Computed values

According to r2SCAN, a random substitutional alloy of Ti1.25Sc3.75Ge4 (space group Pnma, orthorhombic) (remark: The cell didn't keep the structure that is given, since it was strained by 7%, so its values are those of a distorted form) has a heat of formation of -0.86 eV/atom.
According to r2SCAN, the (010) surface of LaRhGe2 (space group Cmcm) (ending in Ge over La) has a work function φ of 4.42 eV.